{"formula": "Mn2Bi3", "sg": "R-3c, no. 167", "case": "(10-11) surface plane, 8.5 Å film", "xc": "DFT (PBEsol)", "DOS within ~0.2 eV of EF [states/eV per atom]": 0.702, "spin polarization near the Fermi level [%]": -36.00, "largest atomic spin magnetic moment [μ_B]": 3.761}
{"formula": "Hf2Zr2VN5", "sg": "R-3m", "case": "O substituting for N (next to 3 Hf and 3 Zr), 1 in 20", "xc": "DFT (PBEsol)", "M_tot per cell [μ_B]": 0.056, "largest atomic spin magnetic moment [μ_B]": 1.011}